CoMo2P4Ti (P-3m1, #164) | r2SCAN | interband part of Im ε(ω) at a photon energy of 0.5 eV: 23 | interband part of Im ε(ω) at a photon energy of 0.75 eV: 29 | interband part of Im ε(ω) at a photon energy of 1 eV: 25 | interband part of Im ε(ω) at a photon energy of 1.25 eV: 25 | interband part of Im ε(ω) at a photon energy of 1.5 eV: 22 | interband part of Im ε(ω) at a photon energy of 2 eV: 18
TiWC (P21/c) | r2SCAN | interband part of Im ε(ω) at a photon energy of 0.5 eV: 61 | interband part of Im ε(ω) at a photon energy of 0.75 eV: 48 | interband part of Im ε(ω) at a photon energy of 1 eV: 39 | interband part of Im ε(ω) at a photon energy of 1.25 eV: 31 | interband part of Im ε(ω) at a photon energy of 1.5 eV: 26 | interband part of Im ε(ω) at a photon energy of 2 eV: 21
AuHf4Zn (P4/mmm, #123) | r2SCAN | interband part of Im ε(ω) at a photon energy of 0.5 eV: 47 | interband part of Im ε(ω) at a photon energy of 0.75 eV: 32 | interband part of Im ε(ω) at a photon energy of 1 eV: 31 | interband part of Im ε(ω) at a photon energy of 1.25 eV: 23 | interband part of Im ε(ω) at a photon energy of 1.5 eV: 21 | interband part of Im ε(ω) at a photon energy of 2 eV: 23
AlBa2GaPt6 (R-3m, #166) | r2SCAN | interband part of Im ε(ω) at a photon energy of 0.5 eV: 52 | interband part of Im ε(ω) at a photon energy of 0.75 eV: 41 | interband part of Im ε(ω) at a photon energy of 1 eV: 30 | interband part of Im ε(ω) at a photon energy of 1.25 eV: 23 | interband part of Im ε(ω) at a photon energy of 1.5 eV: 31 | interband part of Im ε(ω) at a photon energy of 2 eV: 18
LaPd2ZnAl (P4/nmm) | r2SCAN | interband part of Im ε(ω) at a photon energy of 0.5 eV: 92 | interband part of Im ε(ω) at a photon energy of 0.75 eV: 56 | interband part of Im ε(ω) at a photon energy of 1 eV: 35 | interband part of Im ε(ω) at a photon energy of 1.25 eV: 22 | interband part of Im ε(ω) at a photon energy of 1.5 eV: 16 | interband part of Im ε(ω) at a photon energy of 2 eV: 14
Sc4GaSiC2 (P-6m2) | r2SCAN | interband part of Im ε(ω) at a photon energy of 0.5 eV: 8.9 | interband part of Im ε(ω) at a photon energy of 0.75 eV: 9.7 | interband part of Im ε(ω) at a photon energy of 1 eV: 13 | interband part of Im ε(ω) at a photon energy of 1.25 eV: 19 | interband part of Im ε(ω) at a photon energy of 1.5 eV: 24 | interband part of Im ε(ω) at a photon energy of 2 eV: 14
LaPd10Sr (Pmmm, #47) | r2SCAN | interband part of Im ε(ω) at a photon energy of 0.5 eV: 41 | interband part of Im ε(ω) at a photon energy of 0.75 eV: 32 | interband part of Im ε(ω) at a photon energy of 1 eV: 34 | interband part of Im ε(ω) at a photon energy of 1.25 eV: 38 | interband part of Im ε(ω) at a photon energy of 1.5 eV: 29 | interband part of Im ε(ω) at a photon energy of 2 eV: 21
CaCuSi (P-6m2, #187) | r2SCAN | interband part of Im ε(ω) at a photon energy of 0.5 eV: 0.45 | interband part of Im ε(ω) at a photon energy of 0.75 eV: 6.2 | interband part of Im ε(ω) at a photon energy of 1 eV: 19 | interband part of Im ε(ω) at a photon energy of 1.25 eV: 20 | interband part of Im ε(ω) at a photon energy of 1.5 eV: 15 | interband part of Im ε(ω) at a photon energy of 2 eV: 13
AuYZn4 (Cmcm, #63) | r2SCAN | interband part of Im ε(ω) at a photon energy of 0.5 eV: 91 | interband part of Im ε(ω) at a photon energy of 0.75 eV: 64 | interband part of Im ε(ω) at a photon energy of 1 eV: 45 | interband part of Im ε(ω) at a photon energy of 1.25 eV: 38 | interband part of Im ε(ω) at a photon energy of 1.5 eV: 30 | interband part of Im ε(ω) at a photon energy of 2 eV: 14
Ta3W2Pd (P4/mmm) | r2SCAN | interband part of Im ε(ω) at a photon energy of 0.5 eV: 68 | interband part of Im ε(ω) at a photon energy of 0.75 eV: 43 | interband part of Im ε(ω) at a photon energy of 1 eV: 40 | interband part of Im ε(ω) at a photon energy of 1.25 eV: 37 | interband part of Im ε(ω) at a photon energy of 1.5 eV: 36 | interband part of Im ε(ω) at a photon energy of 2 eV: 32
As6Sc2Sr3Zr (C2/m, #12) | r²SCAN+rVV10 | interband part of Im ε(ω) at a photon energy of 0.5 eV: 13 | interband part of Im ε(ω) at a photon energy of 0.75 eV: 20 | interband part of Im ε(ω) at a photon energy of 1 eV: 9.2 | interband part of Im ε(ω) at a photon energy of 1.25 eV: 11 | interband part of Im ε(ω) at a photon energy of 1.5 eV: 11 | interband part of Im ε(ω) at a photon energy of 2 eV: 9.4
Cu4RhY (Cmmm, #65) | r2SCAN | interband part of Im ε(ω) at a photon energy of 3 eV: 9.9 | interband part of Im ε(ω) at a photon energy of 5 eV: 5.6
CaPt2ScZr (I-4m2, #119) | r2SCAN | interband part of Im ε(ω) at a photon energy of 0.5 eV: 60 | interband part of Im ε(ω) at a photon energy of 0.75 eV: 36 | interband part of Im ε(ω) at a photon energy of 1 eV: 19 | interband part of Im ε(ω) at a photon energy of 1.25 eV: 13 | interband part of Im ε(ω) at a photon energy of 1.5 eV: 15 | interband part of Im ε(ω) at a photon energy of 2 eV: 13
In5S8 (F-43m, #216) | r2SCAN | interband part of Im ε(ω) at a photon energy of 0.5 eV: 7.5 | interband part of Im ε(ω) at a photon energy of 0.75 eV: 2.5 | interband part of Im ε(ω) at a photon energy of 1 eV: 1.6 | interband part of Im ε(ω) at a photon energy of 1.25 eV: 1.2 | interband part of Im ε(ω) at a photon energy of 1.5 eV: 0.41 | interband part of Im ε(ω) at a photon energy of 2 eV: 0.57
Ti6ZnC4 (Cmcm) | r2SCAN | interband part of Im ε(ω) at a photon energy of 0.5 eV: 51 | interband part of Im ε(ω) at a photon energy of 0.75 eV: 36 | interband part of Im ε(ω) at a photon energy of 1 eV: 25 | interband part of Im ε(ω) at a photon energy of 1.25 eV: 20 | interband part of Im ε(ω) at a photon energy of 1.5 eV: 18 | interband part of Im ε(ω) at a photon energy of 2 eV: 15
Y2NiPd3Al4 (P-4m2) | r2SCAN | interband part of Im ε(ω) at a photon energy of 3 eV: 5.6 | interband part of Im ε(ω) at a photon energy of 5 eV: 6.8
Ag2CoY5 (Pbam, #55) | r2SCAN | interband part of Im ε(ω) at a photon energy of 3 eV: 8.2 | interband part of Im ε(ω) at a photon energy of 5 eV: 4.0
full-Heusler HfNi2Sn (Fm-3m, #225) | r2SCAN | interband part of Im ε(ω) at a photon energy of 3 eV: 17 | interband part of Im ε(ω) at a photon energy of 5 eV: 14
Na4CdTl3 (P-4m2) | r2SCAN | interband part of Im ε(ω) at a photon energy of 3 eV: 10 | interband part of Im ε(ω) at a photon energy of 5 eV: 2.0
AgAuIn (P4/nmm, #129) | r2SCAN | interband part of Im ε(ω) at a photon energy of 0.5 eV: 51 | interband part of Im ε(ω) at a photon energy of 0.75 eV: 51 | interband part of Im ε(ω) at a photon energy of 1 eV: 29 | interband part of Im ε(ω) at a photon energy of 1.25 eV: 18 | interband part of Im ε(ω) at a photon energy of 1.5 eV: 14 | interband part of Im ε(ω) at a photon energy of 2 eV: 8.9
Pd2Pt3Sb2 (C2/m, #12) | r2SCAN | interband part of Im ε(ω) at a photon energy of 0.5 eV: 92 | interband part of Im ε(ω) at a photon energy of 0.75 eV: 60 | interband part of Im ε(ω) at a photon energy of 1 eV: 43 | interband part of Im ε(ω) at a photon energy of 1.25 eV: 30 | interband part of Im ε(ω) at a photon energy of 1.5 eV: 24 | interband part of Im ε(ω) at a photon energy of 2 eV: 18
Al3PtY3 (C2/m, #12) | r2SCAN | interband part of Im ε(ω) at a photon energy of 3 eV: 8.1 | interband part of Im ε(ω) at a photon energy of 5 eV: 8.6
W10GeSi5 (I422) | r2SCAN | interband part of Im ε(ω) at a photon energy of 0.5 eV: 81 | interband part of Im ε(ω) at a photon energy of 0.75 eV: 66 | interband part of Im ε(ω) at a photon energy of 1 eV: 60 | interband part of Im ε(ω) at a photon energy of 1.25 eV: 43 | interband part of Im ε(ω) at a photon energy of 1.5 eV: 35 | interband part of Im ε(ω) at a photon energy of 2 eV: 23
Cu5Zn (C2/m, #12) | r2SCAN | interband part of Im ε(ω) at a photon energy of 3 eV: 6.0 | interband part of Im ε(ω) at a photon energy of 5 eV: 6.7